We ran vdW-DF-cx on a neutral vacant aluminum site (site 5 of 8) in monoclinic Al8PAs3Sb4 (Pm, No. 6) (32-atom cell) (remark: doubtful) and found that its total magnetization of the cell is 1.069 Bohr magnetons. We ran r2SCAN on cobalt on the titanium site in pseudobrookite magnesium dititanate (1 in 12) and found that its a-axis length is 3.723 angstrom, its b-axis length is 9.726 angstrom, its lattice constant c is 10.02 angstrom, its average distance from the dopant site to its 6 nearest neighbors is 1.983 angstrom and its per-atom volume change ΔV/V0 is -0.133 %. We ran LDA+SOC on orthorhombic WCoPt (Imm2, No. 44) and found that its DOS within ~0.2 eV of EF is 0.829 states/eV per atom. When the (101) surface of Co2Fe (I4/mcm) (8.6 Å film) is calculated with PBEsol, the net spin moment is 2.02 Bohr magnetons per atom. When rhombohedral Ru3PtGa4 (R-3m, No. 166) is calculated with SevenNet-l3i5 (machine-learned potential), the V/N is 14.2 Å3/atom. When ZrCuSn (P31m) is calculated with r2SCAN, the a-axis length is 6.554 angstrom and the lattice constant c is 4.572 angstrom. When a tetragonal Zn2In3(100) slab (P4/mbm, No. 127) (7.2 Å film) is calculated with r2SCAN, the DOS within ~0.2 eV of EF is 0.329 states/eV per atom. When arsenic on the germanium site (site 1 of 5) in triclinic Sn4Si4C3Ge5 (P1, No. 1) (1 in 10) is calculated with r2SCAN (remark: doubtful: it includes the strain energy of another functional's geometry), the substitution energy E_sub is -0.09 eV. We ran LDA on a tetragonal ZrMoN(100) slab (P4/nmm, No. 129) (4.8 Å film) (remark: doubtful: it includes the strain energy of another functional's geometry) and found that its surface energy σ is 3.28 J m-2. When tetragonal Pt2CoPdNi4Si4 (I4mm, No. 107) is calculated with HSE06, the V/N is 12.1 Å3/atom. When cubic Cs2KIrF6 (Fm-3m, No. 225) is calculated with BLYP (remark: without LO-TO splitting), the highest optical phonon frequency at Γ is 507 1/cm. When a tetragonal SrZrPt2(110) slab (P4/mmm, No. 123) (12.0 Å film) is calculated with PBEsol, the DOS within ~0.2 eV of EF is 0.635 states/eV per atom.